- H₃SI in No. 160: r2SCAN with spin–orbit coupling valence split off energy 0.99 eV, valence spin splitting 23 meV, valence spin splitting coefficient α 0.37 eV Å, conduction spin splitting 0.00 meV
- AgAlGeTe₄ in No. 82: r2SCAN with spin–orbit coupling valence split off energy 0.71 eV, valence spin splitting 0.00 meV, valence spin splitting coefficient α 0.13 eV Å, conduction spin splitting 0.00 meV, conduction spin splitting coefficient α 0.11 eV Å